Simulation summary

Within DFT-PBEsol, InAlSe2 (P-1) is found to have an average volume per atom of 26 Å3/atom.

Within hybrid DFT (HSE06), a neutral tin-on-indium antisite defect (site 3 of 4) in BiIn9Sn2 (P4/mmm, tetragonal) (vs. pure elements, 24 atoms/cell) (remark: doubtful: it includes the strain energy of another functional's geometry) is found to have a defect formation energy of 0.2 eV.

Within PET-OMat-S+D3(BJ) (machine-learned potential), I2PdSe6 (P-1, triclinic) (remark: doubtful: it relaxed to a cell whose proportions differ from the given one's by over 8%) is found to have an E_f of -0.2 eV per atom.

Within DFT-PBEsol, the (010) facet of C3NbSi2 (Imm2, orthorhombic) (film 9.7 angstroms in thickness) is found to have a specific surface energy of 1.9 J m-2.

Within HSEsol, the (010) surface of BaMo2F8 (Immm) (12.5 Å film) (remark: not the ground state) is found to have an electron affinity χ of 3.1 eV.

Within PET-OMat-S (machine-learned potential), a neutral Ag-on-Y antisite (site 2 of 2) in Y3Pd12Ag (P4/mmm) (32-atom cell, from the pure elements) is found to have a defect formation energy of 3.4 eV.

Within DFT-PBEsol, GeNi3Rh4 (I4/mmm, tetragonal) is found to have a unit-cell parameter a of 3.809 Å, a cell parameter along the c axis of 13.69 Å, a calculated density of 11.04 g/cm³, an avg. NN distance rNN of 2.546 Å and an average distance d_avg from Ge to the 12 nearest atoms of 2.607 Å.

The (010) facet of GdO4Sr2 (Pbam, orthorhombic) (film 15.1 angstroms in thickness) was studied in hybrid DFT (HSE06), where its net magnetization equals 0.9 μB per atom.

Pt substituting for Ge in alpha-PbO2-type GeO2 (Pbcn) (1 in 16) was studied in hybrid DFT (HSE06), where its unit-cell parameter a equals 4.312 Å, its length of lattice vector b equals 5.335 Å, its cell parameter along the c axis equals 4.792 Å, its average bond length at the dopant site (6 nearest neighbors) equals 1.971 Å and its lattice volume change on a per-atom basis equals 1.098 %.

Fluorine on the oxygen site in Br2Cs2ORb2 (I4/mmm, tetragonal) (1 of 5 replaced) was studied in hybrid DFT (HSE06), where its computed largest eigenvalue gap in the neighborhood of the Fermi level equals 2.042 eV and its computed energy gap between occupied and unoccupied states equals 0.000 eV.

Neutral interstitial copper in AsGa7P6 (R3m, rhombohedral) (calculated in a cell of 42 atoms) was studied in hybrid DFT (HSE06), where its computed largest eigenvalue gap in the neighborhood of the Fermi level equals 1.387 eV and its computed energy gap between occupied and unoccupied states equals 0.000 eV.

Bi substituting for Sb in B4PAsSb2 (I-42m) (1 in 8) was studied in HSEsol, where its computed largest eigenvalue gap in the neighborhood of the Fermi level equals 1.202 eV and its computed energy gap between occupied and unoccupied states equals 1.202 eV.